amorphous ZrO<sub>2</sub> network, reaction Zr-O + NH3 → Zr-NH2 + H-O of one molecule with one Zr-O bond, at one 2.18 Å bond picked for a low product, with the attacked Zr bonded to 6 O, and the leaving O to 4 Zr at angles of 100°, 103° and 106° to the bond, with the molecule beside it, before it reacts / r2SCAN+rVV10 (remark: a learned potential made the glass; other bonds change too) / distance from the attacked Zr to the leaving O 2.12 Å / distance from the attacked Zr to the molecule's N 2.37 Å / distance from the molecule's N to the transferred H 1.02 Å / distance from the leaving O to the transferred H 4.17 Å